DFT results

the reaction Ru(chd)* → Ru(cyclo[CH2CHCHCHCHCH])* + H* on Ru(10-15) (chd: 1,3-cyclohexadiene) was studied in rev-vdW-DF2, where its d(C–H) at the transition state for the bond being cleaved equals 1.40 angstrom, its magnitude of the imaginary vibrational wavenumber at the saddle point, slab kept rigid equals 550 cm⁻¹, its net atomic Bader charges summed over the adsorbate in the transition state equals -0.21 e and its ΔZPE‡ (forward) equals -0.08 eV.